DFT results

| Compound | Space group | Theory | Remark | Result |
|---|---|---|---|---|
| strontium hydride bromide (001) deposited on silicon (110), coincidence cell 2 | - | r²SCAN+rVV10 | - | work of separation W_sep 0.199 J m⁻²; shortest distance across the interface 3.39 Å; dipole potential step across the interface -0.162 eV |
| Cu3ScO6 | #65 | r2SCAN | the crystal is unstable | energy released on reaction with solid magnesium 6.94 eV per Mg atom |
| strontium hydride bromide (001)/monoclinic gallium oxide (100) heterointerface | - | r²SCAN+rVV10 with HSE06 band edges | - | valence band offset ΔEv (positive if lower in Ga2O3) 0.896 eV; conduction band offset ΔEc (positive if lower in Ga2O3) 1.50 eV |
| cadmium (0001) contact to monolayer tungsten diselenide | - | r²SCAN+rVV10 | - | Wad (unrelaxed) 0.420 J m⁻²; equilibrium interlayer distance deq 3.36 Å; contact work function 3.86 eV; vacuum level (VL) shift due to the added sheet 0.115 eV |
| nickel (100) deposited on monoclinic HZO (001) [ferroelectric hafnia (100)] | - | r²SCAN+rVV10 | - | shortest distance across the interface 1.95 Å; dipole potential step across the interface 0.577 eV |
| tetragonal TlInSe2 | I4/mcm | r2SCAN | - | heat of formation -0.68 eV/atom |
| CaMg2Sb2 (0001) contacted by copper monotelluride (001) | - | r²SCAN+rVV10 with HSE06 band edges | this method failed a lab check: a barrier's change between two metals on one substrate | ΦBn 1.40 eV; ΦBp -0.222 eV |
| trigonal lanthanum oxide (0001)/tungsten diselenide (0001) heterointerface | - | r²SCAN+rVV10 with HSE06 band edges | - | valence band offset ΔEv (positive if lower in WSe2) -1.57 eV; conduction band offset ΔEc (positive if lower in WSe2) 2.29 eV |
| LaMg2 (110) deposited on RbHgF3 (110) | - | r²SCAN+rVV10 | this method failed a lab check: work of separation | work of separation W_sep 4.88 J m⁻² |
| ScOBr on SnSe | - | r²SCAN+rVV10 with HSE06 band edges | - | conduction band offset ΔEc (positive if lower in SnSe) -0.121 eV |
| lead (111) deposited on scandium oxysulfide (0001) | - | r²SCAN+rVV10 | - | shortest distance across the interface 2.93 Å; dipole potential step across the interface 0.261 eV |
| P63/mmc Ti(10-11) on P-1 CaGe2O5(10-1) | - | r²SCAN+rVV10 | this method failed a lab check: work of separation | work of separation W_sep 5.42 J m⁻² |
| Pm-3m CsPbBr3(100) on Pnma SrZrO3(010) | - | r²SCAN+rVV10 with HSE06 band edges | - | valence band offset ΔEv (positive if lower in SrZrO3) 2.99 eV; conduction band offset ΔEc (positive if lower in SrZrO3) -1.29 eV |
| gold (111) deposited on potassium oxide (111) | - | r²SCAN+rVV10 | - | shortest distance across the interface 3.16 Å; dipole potential step across the interface 3.14 eV |
| Hf2GaC | #194 | r2SCAN | - | bulk modulus B0 150 GPa |
| P63/mmc Ti2GaN(10-10) on R-3m KLaS2(10-14) | - | r²SCAN+rVV10 | - | shortest distance across the interface 2.53 Å; dipole potential step across the interface 1.42 eV |
| magnesium bromide/germanium selenide heterobilayer | - | HSE06 with r²SCAN's spin-orbit shift | - | calculated band gap of GeSe 1.82 eV; calculated band gap of MgBr2 5.90 eV |
| boron phosphide (110)/lanthanum scandate (001) heterointerface, coincidence cell 2 | - | r²SCAN+rVV10 with HSE06 band edges | - | valence band offset ΔEv (positive if lower in LaScO3) 3.85 eV; conduction band offset ΔEc (positive if lower in LaScO3) -0.0362 eV |
| gallium phosphide (110) deposited on hafnium oxide (010) (Pbca) | - | r²SCAN+rVV10 | - | work of separation W_sep 1.52 J m⁻²; shortest distance across the interface 1.92 Å; dipole potential step across the interface 0.495 eV |
| radium fluoride (111) contacted by copper (111) | - | r²SCAN+rVV10 with HSE06 band edges | this method failed a lab check: a barrier's change between two metals on one substrate | ΦBn 2.37 eV; ΦBp 5.43 eV |
| C-ended tungsten carbide (0001) (tungsten carbide type)/bismuth (0001) interface | - | r²SCAN+rVV10 | - | work of separation W_sep 1.64 J m⁻²; wetting angle 0 degrees; interlayer distance at the interface 1.76 Å |
| Zn2SnS4 | #121 | r²SCAN+rVV10 | - | adhesion energy per unit area on Ag(001) calculated with r2SCAN+rVV10 0.80 J m⁻²; r2SCAN+rVV10 interfacial energy with Ag(001) 0.99 J m⁻²; Wad/W_coh with Ag(001) (r²SCAN+rVV10) 0.31 |
| germanium monosulfide (100) deposited on lead sulfide (100), coincidence cell 4 | - | r²SCAN+rVV10 | - | work of separation W_sep 0.515 J m⁻²; shortest distance across the interface 3.09 Å; dipole potential step across the interface 0.267 eV |
| copper (111) deposited on hexagonal silicon nitride (10-10), coincidence cell 2 | - | r²SCAN+rVV10 | this method failed a lab check: work of separation | work of separation W_sep 2.07 J m⁻² |
| holmium nitride (100) contacted by Cu3Au (100) | - | r²SCAN+rVV10 with HSE06 band edges | this method failed a lab check: a barrier's change between two metals on one substrate; 4f levels left out | ΦBn -0.168 eV; ΦBp 0.998 eV |
| lead sulfide (111) deposited on BaMg2Sb2 (0001) | - | r²SCAN+rVV10 | - | work of separation W_sep 0.506 J m⁻²; shortest distance across the interface 2.54 Å; dipole potential step across the interface -0.249 eV |
| Ti8Se3 (001) deposited on nickel ditelluride (0001) | - | r²SCAN+rVV10 | - | work of separation W_sep 1.93 J m⁻²; shortest distance across the interface 2.69 Å; contact potential difference Φ(Ti8Se3) − Φ(NiTe2) -0.923 eV |
| Fm-3m TaC(100) on P4/nmm LaCuOS(001) | - | r²SCAN+rVV10 | this method failed a lab check: work of separation | work of separation W_sep 1.63 J m⁻² |
| potassium telluride (110)/cesium chloride (110) heterointerface | - | r²SCAN+rVV10 with HSE06 band edges | - | valence band offset ΔEv (positive if lower in CsCl) 2.90 eV; conduction band offset ΔEc (positive if lower in CsCl) -0.909 eV |
| Fm-3m TiN(100) on C2/m HgCdO2(100) | - | r²SCAN+rVV10 | - | shortest distance across the interface 1.76 Å; dipole potential step across the interface -1.73 eV |
| Fm-3m LiCl(100) on Fd-3m C(100) | - | r²SCAN+rVV10 with HSE06 band edges | - | valence band offset ΔEv (positive if lower in C) -1.57 eV; conduction band offset ΔEc (positive if lower in C) 1.02 eV |
| rhombohedral indium monoselenide (0001) contacted by chromium (100) | - | r²SCAN+rVV10 with HSE06 band edges | this method failed a lab check: a barrier's change between two metals on one substrate | ΦBn 0.774 eV; ΦBp 0.350 eV |